Calculated properties

* amorphous Si2N2O with 1.7 NH2, 3.4 OH and 3.4 NH per nm², etch step (*O)2Si(OH)2 + H2O(g) + H2O(g) → (*O)Si(OH)3 + *OH + H2O(g) (H2O breaking the Si-O back bond, with a second H2O as the proton's relay; once the site has reacted with 1 H2O), at the Si that starts bonded to O at 1.61, O at 1.62, O at 1.64 and O at 1.65 Å, whose 1.65 Å bond breaks, 1.18 nm² cell: RPBE//r2SCAN+rVV10 (remark: r2SCAN+rVV10 missed its lab check on barriers; a higher saddle may lie on the way; its edge-sharing tetrahedra may be unusually reactive; one patch of a glass that a learned potential made; one site of one small amorphous model; the reference surface relaxed to a lower form; the surface is metastable, as it has a lower form) ΔE‡ relative to the adsorbed reactants 1.74 eV, saddle-point energy relative to the separated-reactant asymptote 0.72 eV, Ea,rev (from adsorbed products) 1.39 eV
* H-terminated Ge(111) (one H per surface Ge atom), etch step (*Ge)2GeH2 → the surface without it + GeH2(g) (GeH2 leaving; once the site has reacted with 1 H2), computational cell spanning 1.25 nm² in the surface plane: rev-vdW-DF2//r2SCAN+rVV10 (remark: r2SCAN+rVV10 missed its lab check on barriers; a lower path may exist; includes the relief of any strain from the step before; no saddle was found) forward barrier height ΔE‡ 2.78 eV
* bare zinc-blende ZnS(110), etch step *SH + *SH → *S + H2S(g) (H2S forming from SH and a neighbouring SH; once the site has reacted with 2 HF), 1.22 nm² cell: RPBE//r2SCAN+rVV10 (remark: not checked against measurements; a higher saddle may lie on the way; a lower path may exist; the initial surface may have a lower form; the saddle covers only a later part of the step; the saddle may be that of another motion) Ea from the initial state of the path 1.39 eV
* bare (111)B face of InAs reconstructed with 2×2 periodicity, reaction In(CH3)3(g) → In(CH3)2* + CH3* (dissociative adsorption) at two atoms of one trimer (bare As and bare As), cell cross-section 1.92 nm² parallel to the surface: ωB97M-V//r2SCAN+rVV10 (remark: r2SCAN+rVV10 missed its lab check on barriers) forward reaction barrier from the adsorbed state 1.42 eV, ΔETS with reactants at infinite separation as reference 0.70 eV, energetic span δE, max(Ej − Ei) with state j after state i 1.42 eV